First-principles data

At the optPBE-vdW level, Al2 Ga1 In3 N6 (P3m1, trigonal) ((0001) plane strained biaxially by +2.4%, remaining dimensions unchanged) shows an energy relative to the unstrained structure of 15.17 meV atom⁻¹ and a mean in-plane stress σ∥ (positive = tensile) of 7.258 GPa.
At the optB88-vdW level, Li1 O1 (P6̄2m, hexagonal) (uniaxial strain ε = +2% along [11̄00]) shows an energy relative to the unstrained structure of 1.541 meV atom⁻¹ and an axial stress under uniaxial loading (tensile positive) of 2.844 GPa.
At the MS0 level, AgGaSe2 (P-4m2) (+0.8% uniaxial strain along [110]) shows an energy relative to the unstrained structure of 0.283 meV atom⁻¹ and an axial stress under uniaxial loading (tensile positive) of 0.356 GPa.
At the DFT-r2SCAN level, Cu2ZnGeTe3S (Cm) (+2.4% uniaxial strain along [010]) shows an energy relative to the unstrained structure of 3.414 meV atom⁻¹ and an axial stress under uniaxial loading (tensile positive) of 1.816 GPa.
According to DFT-PBEsol, chalcopyrite CdSnP2 (I-42d) (+4.5% shear strain between [001] and [100]) has an energy relative to the unstrained structure of 6.494 meV atom⁻¹ and a τ_shear of 1.846 GPa.
At the DFT-r2SCAN level, Br1 F4 I3 Rb4 (Amm2, orthorhombic) (uniaxial strain ∥ [001]: +1.5%, transverse dimensions constant) shows an energy relative to the unstrained structure of 1.101 meV atom⁻¹ and an axial stress under uniaxial loading (tensile positive) of 0.767 GPa.
According to BEEF-vdW, Cd5 Mg1 S6 (Cm, monoclinic) (-2.4% biaxial strain parallel to (010)) has an energy relative to the unstrained structure of 8.106 meV atom⁻¹ and a mean in-plane stress σ∥ (positive = tensile) of -1.908 GPa.
According to CHGNet 0.3.0 (machine-learned potential), Mg2 Se1 Te1 (P3m1, trigonal) (-1.5% biaxial strain parallel to (0001)) has an energy relative to the unstrained structure of 1.484 meV atom⁻¹ and a mean in-plane stress σ∥ (positive = tensile) of -0.536 GPa.
At the DFT-r2SCAN level, Y2C3N6 (C2/m) (-2.4% biaxial strain in the (001) plane) shows an energy relative to the unstrained structure of 8.344 meV atom⁻¹ and a mean in-plane stress σ∥ (positive = tensile) of -4.548 GPa.
According to PET-OMat-S (machine-learned potential), AlB2P3 (P3m1) (+1.5% uniaxial strain along [0001]) has an energy relative to the unstrained structure of 2.536 meV atom⁻¹ and an axial stress under uniaxial loading (tensile positive) of 3.748 GPa.
At the DFT-r2SCAN level, CuF3 (R-3c) (-1.2% biaxial strain in the (10-10) plane) shows an energy relative to the unstrained structure of 1.109 meV atom⁻¹ and a mean in-plane stress σ∥ (positive = tensile) of -1.321 GPa.
According to DFT-PBEsol, Ge7 Si1 Sn4 (P3m1, trigonal) (-3% biaxial strain parallel to (0001)) (remark: doubtful) has an energy relative to the unstrained structure of 19.48 meV atom⁻¹.
According to BEEF-vdW, MgHgGe2As4 (I-4) (+2.4% uniaxial strain along [001]) has an energy relative to the unstrained structure of 1.840 meV atom⁻¹ and an axial stress under uniaxial loading (tensile positive) of 0.954 GPa.
At the DFT-PBEsol level, Pd1 Sn2 (Fm3̄m, cubic) (uniaxial strain ε = +3% along [001]) (remark: doubtful) shows an energy relative to the unstrained structure of 3.354 meV atom⁻¹.
According to DFT (LDA), In1 N4 Sc2 Y1 (P4/mmm, tetragonal) (+1% biaxial strain parallel to (001)) has an energy relative to the unstrained structure of 2.947 meV atom⁻¹ and a mean in-plane stress σ∥ (positive = tensile) of 3.990 GPa.
According to PET-OMAD-S (machine-learned potential), Cu1 In3 Sb2 Te2 (P4̄m2, tetragonal) (uniaxial strain ε = -1% along [100]) has an energy relative to the unstrained structure of 0.512 meV atom⁻¹ and an axial stress under uniaxial loading (tensile positive) of -0.514 GPa.
At the MS1 level, tiemannite (HgSe) (-2% biaxial strain parallel to (111)) shows an energy relative to the unstrained structure of 6.364 meV atom⁻¹ and a mean in-plane stress σ∥ (positive = tensile) of -1.690 GPa.
According to DFT (LDA), CdI2-type SnSe₂ ([112̄0], [0001] shear strain component = +1.12%) has an energy relative to the unstrained structure of 0.105 meV atom⁻¹ and a τ_shear of 0.114 GPa.
At the PET-OMat-S (machine-learned potential) level, In2 Se4 Zn1 (P4̄2m, tetragonal) (+1% biaxial strain parallel to (001)) shows an energy relative to the unstrained structure of 0.765 meV atom⁻¹ and a mean in-plane stress σ∥ (positive = tensile) of 0.430 GPa.
According to DFT-r2SCAN, hexagonal Al₄SiC₄ (uniaxial strain ∥ [112̄0]: +2.25%, transverse dimensions constant) has an energy relative to the unstrained structure of 6.444 meV atom⁻¹ and an axial stress under uniaxial loading (tensile positive) of 7.999 GPa.
At the CHGNet 0.3.0 (machine-learned potential) level, Al4 As1 S3 (I4/mmm, tetragonal) (uniaxial strain ∥ [001]: +3.6%, transverse dimensions constant) shows an energy relative to the unstrained structure of 8.285 meV atom⁻¹ and an axial stress under uniaxial loading (tensile positive) of 0.563 GPa.
According to r2SCAN+D4, As1 Ga2 Sb1 (Cm, monoclinic) (uniaxial strain ε = +3% along [100]) has an energy relative to the unstrained structure of 8.149 meV atom⁻¹ and an axial stress under uniaxial loading (tensile positive) of 3.400 GPa.
At the DFT (LDA) level, greenockite (CdS) (+4.5% biaxial strain parallel to (0001)) shows an energy relative to the unstrained structure of 28.43 meV atom⁻¹ and a mean in-plane stress σ∥ (positive = tensile) of 4.171 GPa.
At the GFN1-xTB (tight binding) level, B3 BeTe (uniaxial strain ε = -0.5% along [001]) shows an energy relative to the unstrained structure of 0.172 meV atom⁻¹ and an axial stress under uniaxial loading (tensile positive) of -0.523 GPa.
At the PET-OMAD-S+D3(BJ) (machine-learned potential) level, half-Heusler TiIrAs (F-43m) (-0.5% biaxial strain in the (001) plane) shows an energy relative to the unstrained structure of 0.413 meV atom⁻¹ and a mean in-plane stress σ∥ (positive = tensile) of -0.813 GPa.
According to GFN1-xTB (tight binding), Ni3 Ru1 Si8 (Pm3̄m, cubic) (+1.6% biaxial strain parallel to (001)) has an energy relative to the unstrained structure of 0.718 meV atom⁻¹ and a mean in-plane stress σ∥ (positive = tensile) of 0.559 GPa.
At the vdW-DF3-opt1 level, Cd3ZnO4 (P-43m) (+1% biaxial strain in the (110) plane) shows an energy relative to the unstrained structure of 1.011 meV atom⁻¹ and a mean in-plane stress σ∥ (positive = tensile) of 1.236 GPa.
At the r2SCAN+D4 level, stibnite Sb₂S₃ ((001) plane strained biaxially by +4.5%, remaining dimensions unchanged) shows an energy relative to the unstrained structure of 21.59 meV atom⁻¹ and a mean in-plane stress σ∥ (positive = tensile) of 2.765 GPa.
At the MACE-MPA-0 (machine-learned potential) level, S1 Se1 Zn2 (I4̄2d, tetragonal) (+0.5% biaxial strain parallel to (110)) shows an energy relative to the unstrained structure of 0.413 meV atom⁻¹ and a mean in-plane stress σ∥ (positive = tensile) of 0.600 GPa.
At the MS-B86bl level, Mg1 O3 Zn2 (I4/mmm, tetragonal) (-1.6% biaxial strain parallel to (001)) shows an energy relative to the unstrained structure of 3.337 meV atom⁻¹ and a mean in-plane stress σ∥ (positive = tensile) of -4.167 GPa.
At the PET-OMAD-S (machine-learned potential) level, Ge2Sn3 (R3m) (+4.5% biaxial strain in the (0001) plane, other dimensions held) shows an energy relative to the unstrained structure of 37.69 meV atom⁻¹ and a mean in-plane stress σ∥ (positive = tensile) of 4.065 GPa.
At the DFT-r2SCAN level, Al1 N2 Sc1 (I4₁/amd, tetragonal) (-3% biaxial strain parallel to (110)) shows an energy relative to the unstrained structure of 34.55 meV atom⁻¹ and a mean in-plane stress σ∥ (positive = tensile) of -19.01 GPa.